DFT results

Crystal	Symmetry	System	Theory	V/N [Å³ per atom]
HfZrN2	P-6m2	-0.75% uniaxial strain along [1-100]	PET-OMAD-S (machine-learned potential)	11.5